Computed values

When an W atom occupying an Ti site in amorphous Ti35Al15N50 (mean value over the sites sampled) is calculated with r²SCAN (remark: not checked against measurements; a learned potential made the glass; some hops differ from the host atom's; sites were chosen for an easy hop of the host's atom), the activation energy offset from titanium self-diffusion by vacancy hopping (migration energy difference minus vacancy binding energy) is 0.12 eV. We ran r²SCAN on a Ga atom (bonded to 5 O at 1.87 to 1.95 Å) in Ga-Zn-O in the amorphous phase (Ga:Zn at. ratio 5:1) (defect-free, melt-quenched sample 7) (remark: such values missed their lab check; a learned potential made the glass) and found that its ⁷¹Ga NMR quadrupolar coupling parameter C_Q is 24.3 MHz and its quadrupolar asymmetry parameter η_Q is 0.54. We ran rev-vdW-DF2 on Hf(HF)NF3 adsorbed on HfN(100) exposing both Hf and N atoms and found that its shortest Hf–N bond length between adsorbate and surface is 2.15 Å, its shortest bond from adsorbate Hf to surface Hf is 3.01 Å, its shortest F–Hf bond length between adsorbate and surface is 2.18 Å, its shortest N–Hf bond length between adsorbate and surface is 1.98 Å, its r_max(Hf–F), adsorbate-internal bonds is 2.52 Å and its d_F–H of the adsorbed species is 1.01 Å. We ran HSE06 on r2SCAN geometries on an O atom (bonded to 3 In; 2.98 Å from the defect) at an O vacancy holding two H (charge +2; as one H on metal and a hydroxyl; the missing O was bonded to 4 In; nearest metals In at 2.1 Å, In at 2.5 Å, In at 2.6 Å, In at 3.1 Å and In at 3.7 Å) in amorphous mixed oxide of indium, gallium and zinc in the atomic proportions 3:1:1 (remark: such values missed their lab check; a learned potential made the glass) and found that its oxygen-17 quadrupolar coupling C_Q is 5.84 MHz. When the reaction Ge-Se + HF → Ge-F + H-Se of one molecule with one Ge-Se bond in amorphous GeSe network (cleavage of one 2.37 Å bond selected for a low-lying TS, attacked Ge coordinated to 2 Se and 2 Ge, departing Se to 2 Ge, bond angle 113° at that Se) is calculated with rev-vdW-DF2 on r2SCAN+rVV10 geometries (remark: barely checked against measurements; a learned potential made the glass; other bonds change too; probably about 0.2 eV too low, to judge by coupled cluster on molecules; the highest of 2 saddles; the attacked bond doesn't fully break), the TS energy (relative to the isolated molecule and bare glass) is 0.04 eV and the barrier to reaction from the molecule's energetically most favourable state beside the bond is 0.37 eV. We ran HSE06 on Sn on Hf's site next to interstitial N in monoclinic HfO2 (P21/c) (charge 0, spin 1/2, about C1 symmetry, nucleus: O with 3 Hf at 2.09 to 2.18 Å, 2.59 Å from the atom with the most spin) and found that its ¹⁷O HFC principal value A_ii (lowest in magnitude) is -3.75 MHz, its principal component of A(¹⁷O) with the second-largest magnitude is -3.84 MHz, its principal component of A(¹⁷O) with the largest absolute value is -16.3 MHz and its A_iso^core(¹⁷O) is 3.10 MHz. When the band of the Si-N stretch of NH2 bonded to Si (mixed with the motion of the slab's own bonds; 7 modes per cell) at the reacting site before the step N-H* + MoCl5 → N-MoCl4* + HCl on β-Si3N4(0001) with 6.0 NH2 and 6.0 NH per nm² (1.5 nm² cell) is calculated with r2SCAN+rVV10 (remark: not checked against measurements), the per-cell infrared absorption intensity for light polarized normal to the surface is 150 km/mol. We ran transition-state theory on r2SCAN+rVV10 on the etch step *RuCl + *Cl → RuCl2(g) (the Ru is an adatom, and takes Cl from the terrace) on Cl-covered RuAl(110) (6.0 Cl/nm² on the terrace) (1.00 nm^2 surface supercell) (remark: not checked against measurements; r2SCAN+rVV10's magnetism here may be an artefact; the products lie above the transition state) and found that its base-10 logarithm of the rate constant over the barrier, in s⁻¹, at 25 °C is 1.0, its base-10 logarithm of the rate constant over the barrier, in s⁻¹, at 250 °C is 6.0 and its base-10 logarithm of the rate constant over the barrier, in s⁻¹, at 600 °C is 8.7. When dissociation of adsorbed Ru(dmbd)(CO)3 into adsorbed Ru(CO)3 and adsorbed dmbd on Ru(0001) carrying 7.5 preadsorbed CO per nm² (1.59 nm² cell, dmbd: 2,3-dimethylbutadiene) is calculated with optB88-vdW//rev-vdW-DF2 (remark: the same calculation in rev-vdW-DF2 missed its lab check on clean surfaces' barriers; DFT didn't follow the whole path; an earlier saddle may be higher), the activation barrier relative to the adsorbed reactant is 2.45 eV and the transition-state energy relative to the gas-phase reactant is -0.65 eV. We ran rev-vdW-DF2//r2SCAN+rVV10 on diamond(100)-(2×1), with one H on each dimer atom, after replacing 1.0 H per nm² by Br (1.01 nm^2 surface supercell) (remark: r2SCAN+rVV10 missed its lab check on level shifts) and found that its modification-induced vacuum level shift, measured against the potential deep inside the slab is 0.43 eV. When an unsupported 6-cation-layer HfO2 (001) slab cleaved from the monoclinic P21/c phase (2×1 cell, bare, 2 Dy and 1 V_O per 53 Å² cell with Dy substituted for Hf, dopants in the middle layers) is calculated with r2SCAN+rVV10 (remark: not checked against measurements; the k-mesh can miss a band edge; 4f levels left out), the ionisation potential referenced to the higher of the two faces' vacuum levels is 7.41 eV, the E_vac − E_VBM at the surface with the lower E_vac is 6.93 eV, the electron affinity referenced to the higher of the slab's two vacuum levels is 3.81 eV, the electron affinity (E_vac − E_C), lower-E_vac surface is 3.33 eV and the calculated bandgap (counting any surface states) is 3.60 eV. We ran HSE06 ΔSCF on r2SCAN+rVV10 geometries on a surface O atom (bonded to Si, and to Si of the adsorbate; 0.3 Å below the adsorbate-free surface's top heavy atom) beside the adsorbed product of the step O-SiH2Me* + O3 → O-SiHMe(OOOH)* (earlier: SiH3Me binds at O-H and loses H as H2) on silanol-terminated SiO2 (α-cristobalite, (101) face) with 4.9 single ≡Si–OH sites per nm² (surface coverage 0.61 nm⁻²) (remark: its lab check passed, but had no case like this; the product may have lower forms) and found that its O 1s core-level binding energy (CLBE, from the surface's pre-adsorption vacuum level, aligned to one measured peak) is 537.82 eV and its O 1s relative binding energy (substrate line set to zero) is -0.13 eV. When an In atom (bonded to 5 O and 1 H; to 6 O without the defect; 2.26 Å from the defect) at an O vacancy holding one H (charge -1; as H on metal; the missing O was bonded to 3 In and 1 Zn; nearest metals In at 1.8 Å, In at 2.3 Å, Zn at 2.7 Å, In at 3.7 Å and In at 3.8 Å) in In-Zn-O in the amorphous phase (In:Zn at. ratio 2:1) is calculated with r²SCAN (remark: such values missed their lab check, which had only other elements; a learned potential made the glass; it may ionize in a larger cell; metals trap two of the electrons, and in HSE06 such forms are almost never as stable as charge +1), the ¹¹⁵In nuclear quadrupole coupling constant (C_Q) is 239 MHz and the quadrupolar asymmetry parameter η_Q is 0.81. We ran HISS on an O vacancy near the interface of amorphous HfO2 on monolayer WSe2 (6.3 Å into the amorphous HfO2 from interface 1, at a site bonded to 3 Hf, Fermi level at the VBM of monolayer WSe2, against O2 molecules) (remark: one site in one model; a nearby site is lower; a lower state of another sort isn't counted; includes a wider rearrangement of the stack; not converged with the cell's size; a lower structure may be missing; not checked against measurements) and found that its defect formation energy in charge state +2 is 2.15 eV. When an SnS-type monolayer of Sn2SSe (Sn and S above, Sn and Se below) (relaxed from a polar start) is calculated with LDA (remark: not checked against measurements), the effective charge per metal atom averaged over the polar displacement is 5.1 e. We ran PBEsol on HSE06 geometries on a substitutional In atom complexed with a Co interstitial defect in diamond cubic silicon (charge 0, spin 1, about C3v symmetry, nucleus: Si with 3 Si at 2.33 to 2.34 Å, 1 In at 2.59 Å and 1 Co at 2.80 Å, 2.8 Å from the atom with the most spin, mean of 3 alike) and found that its Voronoi atomic spin population ρ is 0.055 electrons. When gaseous SiCpCl3 (name: trichloro(cyclopentadienyl)silane) is calculated with G0W0@ωB97X-D3(BJ)//ωB97X-D3(BJ), the IE of occupied level 13, numbered from the top with degenerate levels merged is 17.7 eV, the IE of occupied level 14, numbered from the top with degenerate levels merged is 18.2 eV and the IE of occupied level 15, numbered from the top with degenerate levels merged is 18.7 eV. When an O atom (bonded to 2 In and 1 Ga; 3.51 Å from the defect) at interstitial H (charge -1; as a hydroxyl; nearest metals Zn at 2.4 Å, In at 2.6 Å, In at 2.7 Å, In at 3.0 Å and In at 3.3 Å) in amorphous In-Ga-Zn oxide (In:Ga:Zn = 4:1:1) is calculated with r²SCAN (remark: such values missed their lab check; a learned potential made the glass; metals trap two of the electrons, and in HSE06 such forms are almost never as stable as charge +1; includes a lasting rearrangement of the glass), the oxygen-17 quadrupolar coupling C_Q is 4.84 MHz and the quadrupolar asymmetry parameter η_Q is 0.58. We ran DD-PBE0 on O vacancy in low-density a-InGaZnO4 (density 4.75 g/cm³) (number of atoms: 168, sample index: 7, Fermi level: CBM, reference: ½O2) (remark: a learned potential made the glass; not checked against measurements) and found that its E_form (q = 0, most stable site) is 2.37 eV. We ran LAK ΔSCF on r2SCAN geometries on an In atom (neighbours O at 2.04, 2.11, 2.31 and 2.39 Å; H at 1.78 Å; nearest metal In at 3.23 Å; 1.78 Å from the defect) at an O vacancy holding one H (charge +1; as H on metal; the missing O was bonded to 3 In; nearest metals In at 2.1 Å, In at 2.3 Å, In at 2.4 Å, Zn at 3.1 Å and In at 3.8 Å) in In-Zn-O in the amorphous phase (In:Zn at. ratio 5:1) (remark: not checked against measurements; a learned potential made the glass; without the cell's charged background, about 0.2 eV higher per unit of positive charge) and found that its In 3d XPS binding energy shift vs. the mean over In atoms in the defect-free film is 0.43 eV. We ran r2SCAN+rVV10 on the reaction In-O + H2S → In-SH + H-O of one molecule with one In-O bond in amorphous In2O3 network (at one representative 2.1 Å In–O bond, attacked In coordinated by 5 O, leaving O by 4 In at 99°, 106° and 126° to that bond) (remark: barely checked against measurements; a learned potential made the glass; other bonds change too; probably about 0.2 eV too low, to judge by coupled cluster on molecules; the search is unsure in glasses with a metal; includes a lasting rearrangement of the glass) and found that its TS energy (relative to the isolated molecule and bare glass) is 3.87 eV. We ran r²SCAN on the (2 1 0) face of cubic titanium monocarbide (Fm-3m) (one face of the 15.5 Å slab cut with a step profile, in-plane cell lengths 4.33 and 9.68 Å, Ti lying 0.08 Å inward of that face's outermost atom) (remark: may depend on the slab's thickness) and found that its Bader charge is 1.67 e and its minimum Ti-C distance is 1.964 Å. When the P adatom on the Si-terminated TaSi2(10-12) surface (P coverage 1.0 atoms/nm², lowest-energy site) is calculated with rev-vdW-DF2, the maximal displacement magnitude among host atoms is 0.58 Å and the energy penalty for host lattice deformation is 0.49 eV. We ran HSE06 on r2SCAN geometries on F interstitial at the Ga core of the perfect 60° dislocation in cubic gallium(III) arsenide (F-43m) (Burgers vector 1/2⟨110⟩, line along ⟨110⟩, glide plane (111), core structure: glide set, with a 5/7 ring and a single period, one defect per 16.0 Å of line) (remark: the same calculation in r2SCAN missed its lab check in Si; includes the potential of a charged line, which depends on the cell) and found that its segregation energy to the dislocation for charge state -1, sign chosen so that positive means attraction is 1.40 eV. We ran PBEsol ΔSCF on r2SCAN+rVV10 geometries on a surface Cu atom (bonded to 8 Cu, and to Cl of the adsorbate; 0.1 Å above the adsorbate-free surface's top heavy atom; one of 4 alike) beside adsorbed atomic Cl on bare Cu(100) surface (surface coverage 0.99 nm⁻²) and found that its E_B(Cu 2p3/2) (E_F = 0, calibrated to one experimental line) is 932.51 eV and its Cu 2p3/2 relative binding energy (substrate line set to zero) is -0.30 eV. When the ligand-exchange pathway from MoOF4 + Zn(C2H5)2 to MoO(C2H5)F3 + Zn(C2H5)F in the gas phase is calculated with ωB97X-D3(BJ), the S(products) − S(reactants) at 298 K and 1 bar is 2.5 J/(mol K) and the ZPE correction to ΔH_rxn is 1.8 kJ mol⁻¹. When Y on the Ge site complexed with Y on the Ge site in alpha-quartz germanium oxide (P3121) (charge -1, spin 1/2, about C1 symmetry, nucleus: Y with 7 O at 2.09 to 3.01 Å, part of the defect, 4.74 Å from the atom with the most spin) is calculated with PBEsol on HSE06 geometries (remark: this charge is never the stable one), the Voronoi atomic spin population ρ is 0.003 electrons. We ran HSE06 on N on the B site complexed with O on the N site in h-boron nitride (at the measured lattice, charge 0, spin 1/2, about Cs symmetry, nucleus: N with 1 N at 1.39 Å and 2 B at 1.44 to 1.48 Å, 1.39 Å from the atom with the most spin, mean of 2 alike) and found that its ¹⁴N isotropic hyperfine coupling constant is -2.53 MHz, its ¹⁴N anisotropic hyperfine constant b (A∥ = a + 2b) is 3.40 MHz, its e²Qq/h (¹⁴N) is 3.64 MHz, its electric field gradient asymmetry parameter is 0.39, its Voronoi atomic spin population ρ is 0.058 electrons and its net s-electron spin within the atom's projector augmented-wave sphere is -0.001 electrons. When Sr on the Al site in cubic Al3 As4 In1 (P-43m) (ordered alloy) is calculated with r²SCAN, the nearest-neighbor Sr-As distance (charge state 0) is 2.86 Å, the Sr displacement from the ideal lattice site, charge state 0 is 0.48 Å, the nearest-neighbor Sr-As distance (charge state -1) is 2.88 Å and the Sr displacement from the ideal lattice site, charge state -1 is 0.09 Å. When F_1 on Mg(0001) is calculated with transition-state theory on r2SCAN+rVV10 (remark: this method missed its lab check on barriers), the jump rate per path along the easiest diffusion direction at 25 °C is 4.6e+07 s⁻¹, the jump rate per path along the easiest diffusion direction at 100 °C is 4.5e+08 s⁻¹, the jump rate per path along the easiest diffusion direction at 250 °C is 6.2e+09 s⁻¹ and the jump rate per path along the easiest diffusion direction at 400 °C is 2.6e+10 s⁻¹. We ran transition-state theory with Eckart tunneling on r2SCAN-D4//ωB97X-D3(BJ) on the protolytic elimination of HF from TaF5 + PH3 to form Ta(PH2)F4 in the gas phase (remark: the same calculation in ωB97M-V missed its lab check on rates) and found that its log10 of the high-pressure-limit rate constant (cm³ molecule⁻¹ s⁻¹) at 100 °C is -28.8, its log10 of the high-pressure-limit rate constant (cm³ molecule⁻¹ s⁻¹) at 200 °C is -25.5, its log10 of the high-pressure-limit rate constant (cm³ molecule⁻¹ s⁻¹) at 300 °C is -23.3 and its log10 of the high-pressure-limit rate constant (cm³ molecule⁻¹ s⁻¹) at 400 °C is -21.7. We ran r²SCAN on a Zn atom (bonded to 4 O and 1 H; to 4 O without the defect; 1.76 Å from the defect) at interstitial H (charge -1; as H on metal; nearest metals Zn at 1.7 Å, Zn at 1.8 Å, Zn at 1.9 Å, Zn at 2.4 Å and Ga at 3.1 Å) in amorphous mixed oxide of indium, gallium and zinc in the atomic proportions 1:3:6 (remark: such values missed their lab check; a learned potential made the glass; usually not the lowest form at this charge; includes a lasting rearrangement of the glass) and found that its ⁶⁷Zn quadrupolar coupling constant C_Q is -9.5 MHz and its quadrupolar asymmetry parameter η_Q is 0.86.